| Compound | Space group | Case | Functional | Remark | Magnetization M [Bohr magnetons per atom] | measured |
|---|---|---|---|---|---|---|
| CrIrPd6 | P4/mmm | - | DFT (r2SCAN) | doubtful | 0.17 | - |
| Cl2H4MnO2 | C2/m | - | DFT (PBEsol) | not the ground state | 0.56 | - |
| MnCo7 | P-6m2 | - | DFT (r2SCAN) | - | 2.00 | - |
| ReS4Ti | P-3m1 | at 3 GPa | rev-vdW-DF2 | - | 0.07 | - |
| CoIn3Pd4 | P2/m | +0.8% biaxial strain in the (001) plane | hybrid DFT (HSE06) | - | 0.00 | - |
| FeGa2Hf | Cmcm | - | GAM | - | 0.45 | - |
| Cs2NiRhS4 | P2/c | -3% uniaxial strain along [010], other dimensions held | DFT (r2SCAN) | - | 0.12 | - |
| Al3CoMn2 | P4/mmm | -3% biaxial strain in the (001) plane | rSCAN | - | 0.84 | - |
| Fe4IrPdSi2 | P-4m2 | - | hybrid DFT (HSE06) | - | 1.41 | - |
| CrHf5N6 | C2/m | - | optB86b-vdW | not the ground state | 0.00 | - |
| Cr3FeHf2 | R-3m | - | DFT (r2SCAN) | - | 0.28 | - |
| MnFe6Co | P4/mmm | -1.5% uniaxial strain along [001] | DFT (PBEsol) | - | 1.99 | - |
| Fe4VW | F-43m | - | SCAN | - | 1.56 | - |
| ErV2 | P6/mmm | - | DFT (PBEsol) | - | 0.87 | - |
| LiLu2O6Os | P2_1/c | - | DFT (PBEsol) | - | 0.30 | - |
| MnPt3 | P4/mmm | +2.4% biaxial strain in the (001) plane | AM05 | - | 0.00 | unstrained MnPt3 (Cu3Au type, Pm-3m): saturation moment per atom 1.03 μB (77 K) |
| FePd2Rh | P4/mmm | on the lattice of FeRhNi2 | WC | - | 1.00 | - |
| CoGdPbSi2 | C2 | - | DFT (PBEsol) | - | 1.36 | - |
| MnPtS2 | R-3m | spins ferromagnetic | mBEEF | - | 0.50 | - |
| Cr3Pt13 | Amm2 | on the lattice of Cr3Ir13 | DFT (PBEsol) | - | 0.38 | - |
| AlFe2Re | F-43m | - | SCAN | doubtful | 0.96 | - |
| Cd3V | Pm-3m | - | MS0 | doubtful: the cell isn't fully relaxed | 0.74 | - |
| CoFe7B4 | Amm2 | - | OFR2 | - | 1.18 | - |
| CoHf5Mn4 | P4/mmm | - | DFT-LDA | - | 0.17 | - |
| BaSrPbRuO6 | F-43m | - | OFR2 | not the ground state | 0.32 | - |
| MnPd3 | P63/mmc | - | DFT-LDA | - | 1.17 | - |
| CoMnNi2Pd2 | P2/m | +0.75% uniaxial strain along [010] | DFT (r2SCAN) | - | 1.30 | - |
| AgNiPt4 | P4/mmm | spins ferromagnetic | DFT (r2SCAN) | - | 0.31 | - |
| AlNNd2O3 | I4mm | - | DFT (PBEsol) | - | 0.86 | - |
| CrHfN3Nb | C2/c | - | DFT (r2SCAN) | - | 0.49 | - |
| Ba2NiPdSb2 | P-6m2 | +2.4% biaxial strain in the (0001) plane | v2-sregTM | - | 0.08 | - |
| Mn2Ir3Ge | P-3m1 | at 6 GPa | r²SCAN+rVV10 | - | 1.50 | - |